First-principles data

crystal  space group  functional  energy separation between the two highest valence bands [eV]
LaAgTeSe  No. 166  r2SCAN+rVV10  0.00
Ag2Ga2TeS3  No. 5  r2SCAN meta-GGA  0.13
LiScTiO4  Imma  r2SCAN meta-GGA  0.04
BaZrGe3O9  No. 188  r2SCAN meta-GGA  0.02
NdY2In3Se6  C2/m  r2SCAN+rVV10  1.58
AgMg2InS4  No. 8  r2SCAN meta-GGA  0.32
Cs3MgBr5  I4/mcm  r2SCAN+rVV10  0.00
TbScS3  No. 62  r2SCAN meta-GGA  0.09
Ba3GeO5  No. 215  r2SCAN meta-GGA  0.00
C22H26CdN8O6  No. 2  r2SCAN+rVV10  0.20
Sr2CrO5  No. 12  r2SCAN meta-GGA  0.59
Ca2CuO2Br  No. 166  r2SCAN meta-GGA  0.01
ordered In0.5Al0.5F2  No. 123  r2SCAN meta-GGA  2.47
SrIn2As2  P2/m  r2SCAN+rVV10  0.08
GaPSe2S2  No. 5  r2SCAN+rVV10  0.59
SrAs  No. 189  r2SCAN+rVV10  0.00
Pb4CdTe5  I4/mmm  r2SCAN+rVV10  0.06
Mg3VN3  Cmcm  r2SCAN meta-GGA  0.00
NaBiWO4(SO4)  No. 82  r2SCAN meta-GGA  0.23
Sr3Zn2O4Cl2  I4/mmm  r2SCAN meta-GGA  0.03
CaCuN  No. 15  r2SCAN meta-GGA  0.07
BiPtScO6  No. 102  r2SCAN meta-GGA  0.00
Li4SmDy3S8  No. 166  r2SCAN meta-GGA  0.08
BaBi2Ga2O7  C2  r2SCAN meta-GGA  0.11